When a (10-10)-oriented surface of NiFe [R-3m] (thickness t = 5.0 Å) is calculated with PBEsol, the net spin moment is 1.7 μ_B/atom. We ran vdW-DF-cx on NiO [Fm-3m] (remark: not the ground state) and found that its net spin moment is 0.7 μ_B/atom.